{"compound": "La₅SbS₄", "space_group": "I4/mmm", "method": "r2SCAN+rVV10", "interband ε2 averaged over 800–2500 nm": 6.8}